With DFT (r2SCAN), we obtain for Li2MoTe3 in Pma2 a total magnetic moment per atom of 0.00 μ_B/atom.

With DFT (r2SCAN), we obtain for PtZr4Si4 in C2/m an electron-phonon resistivity at 300 K of 41.3 μΩ cm.

With DFT (r2SCAN), we obtain for Ti5Co2NiC5 in P4/mmm a formation energy per atom of -0.67 eV atom⁻¹.

Calculations on Y2FeS4 in Pnma with r2SCAN+rVV10 yield a calculated band gap of 0.66 eV.

With r2SCAN+DMFT at 600 K with a fixed double counting, paramagnetic, we obtain for Zr2Fe2Sn in P4/mbm (double counting: fixed, bands: r2scan, kelvin: 600) an Eg (DMFT, paramagnetic) of 0.0 eV, a maximum persistent local magnetic moment along one axis in the paramagnetic state (DMFT) of 0.72 μ_B and a maximum instantaneous local moment along a single axis (DMFT) of 1.82 μ_B.

Calculations on Ti3SiC in Cmcm with PBEsol+DMFT at 600 K with a fixed double counting yield a magnetic-ion character at the poorer band edge in DMFT, set to 0 if gapless or if a wide band determines the gap of 0.00 %.

Calculations on the (101) surface of Li2Ba2Mn6P4OSe2 in I4/mmm with DFT (r2SCAN) (remark: may be polar) yield a surface energy of 0.95 J/m^2.

Calculations on Co3Si5 in R-3m with DFT (r2SCAN) yield a theoretical density of 5.52 g/cm3, an energy above the convex hull of competing phases of 12 meV atom⁻¹, an E_coh per atom of 5.10 eV atom⁻¹ and a total DOS at the Fermi energy of 0.19 per eV per atom.

With DFT (r2SCAN), we obtain for Os3Zr5La7O28 in R-3m a maximum local magnetic moment of 1.24 μ_B, a saturation magnetisation μ_0M_s of 0.00 T and a FM stabilisation energy against the most favourable competing order of -140 meV per magnetic atom.

Calculations on Ge5Te3 in P-3m1 with r2SCAN+rVV10 yield a formation energy per atom of -0.04 eV atom⁻¹.

Calculations on BiTeS4 in C2 (spin polarisation off) with r2SCAN+rVV10 yield a V/N of 26.1 Å^3/atom.

Calculations on Cu2SrO3 in I41/amd with r2SCAN+U yield a formation energy per atom of -1.52 eV atom⁻¹.

Calculations on Sc4YN5 in C2/m with DFT (r2SCAN) yield a total magnetic moment per atom of 0.00 μ_B/atom.

With DFT (r2SCAN), we obtain for Pd2Cu in Pnma a theoretical density of 11.03 g/cm3, an E_coh per atom of 4.10 eV atom⁻¹ and a total DOS at the Fermi energy of 0.827 per eV per atom.

Calculations on S in P3221 with r2SCAN+D4 yield a shear modulus of 10 GPa and a modulus of elasticity in tension of 25 GPa. In the lab, S (Fddd) shows a Young's modulus of 19.5 GPa. In the lab, S (orthorhombic, Fddd) shows a shear modulus of 5.3 GPa (single crystal, 298 K, isotropic average).

With r2SCAN+rVV10, we obtain for AlSc2BiTe5 in P63/mmc a V/N of 30.8 Å^3/atom.